| Formula | Symmetry | System | Theory | Remark | Result |
|---|---|---|---|---|---|
| Y8P4Se3 | C2/m, #12 | neutral P-site vacancy (site 2 of 3), supercell of 30 atoms | r²SCAN | - | mean radial shift ⟨Δr⟩ of the defect's first neighbours (negative if inward) 0.035 angstrom; largest displacement of a host atom 0.043 angstrom |
| Rb2Sb2Al2O7(10-11) surface | P-3m1, #164 | thickness t = 12.7 Å | GGA-PBEsol | - | surface energy per unit area 0.8 J m⁻² |
| AgSc3Mg4 | P4/mmm, #123 | Ti substitutional on Sc (14-fold site), 1/12 substitution | SevenNet-0 (machine-learned potential) | - | substitution energy 0.6 eV |
| BeCdHgS3 | P3m1 | (11-20) surface, 5.8 Å film | GGA-PBEsol | - | ionisation energy 6.0 eV |
| GaZn2Ti3(1 0 0) surface | Cmmm, #65 | thickness t = 5.9 Å | DFT-LDA | - | DOS within ~0.2 eV of EF 1.311 states/eV per atom |
| NiDy2BaO5(1 0 0) surface | Immm, #71 | thickness t = 5.6 Å | GGA-PBEsol | - | surface energy per unit area 1.3 J m⁻² |
| GaCuSr2 | R3m, #160 | - | r²SCAN | - | DOS within ~0.2 eV of EF 0.747 states/eV per atom; Fermi velocity averaged over the Fermi surface 3.356 10⁵ m/s |
| Sn3Lu5O | Fmmm, #69 | - | GGA-PBEsol | - | DOS within ~0.4 eV of EF 0.586 states/eV per atom |
| Ga2Sn2Bi | I4/mmm | (101) surface, 3.8 Å film | MACE-MPA-0 (machine-learned potential) | - | surface energy per unit area 0.5 J m⁻² |
| RuZr2Sr3O9 | P4/mmm, #123 | Y substitutional on Sr (site 1 of 2), 1/6 substitution | HSE12s | - | DOS within ~0.4 eV of EF 0.077 states/eV per atom; spin polarisation of the electronic states near the Fermi level -99.98 %; largest local magnetic moment (spin contribution) 1.040 μ_B |
| AgLi4Lu | P6/mmm, #191 | - | HSE | doubtful: the cell and its end members may not have kept one structure | alloy formation enthalpy from the C2/m parent compounds LuAg5 and LuLi5 -47.01 meV/atom |
| CdBaOS(11-20) surface | P63mc, #186 | thickness t = 8.3 Å | GGA-PBEsol | - | electron affinity χ 2.5 eV |
| Ni4GeSi | P4mm, #99 | - | r2SCAN+rVV10 | - | DOS within ~0.4 eV of EF 0.292 states/eV per atom |
| Ag2Ga2STe3 | C2 | neutral Ga vacancy, 32-atom cell, from the pure elements | r2SCAN+D3(BJ)-ATM | - | E_f 2.9 eV |
| Sn2ScLa9 | P4/mmm, #123 | - | GGA-PBEsol | - | a-axis length 4.960 angstrom; lattice constant c 14.98 angstrom |
| InCuGd | P-62m, #189 | - | r²SCAN | doubtful: it relaxed to a cell whose proportions differ from the given one's by over 8% | K0 80 GPa |